Formula, Space group, Theory, Distance to the next valence band [eV]
Cs3Ca2At2Cl5, "I4/mmm, #139", r2SCAN+rVV10, 0.00